At the MEAM (force field) level, PdNi (space group No. 166) shows a volume of 13.2 Å³/atom.
At the MACE-MPA-0 (machine-learned potential) level, NbTaCoO₆ (space group No. 8) shows a volume of 12.8 Å³/atom.